When monoclinic Zr2IrZn (P21/m) is calculated with r²SCAN, the permittivity at 633 nm (ε1) is -0.35 and the permittivity at 633 nm (ε2) is 22.

We ran HSE06 on orthorhombic Cs2Cu2NbTe4 (C222) and found that its calculated band gap is 0.24 eV.